Formula & Space group & Functional & Average volume per atom [A^3/atom] \\
\hline
RuNiSi & P-62m & r2SCAN & 12.2 \\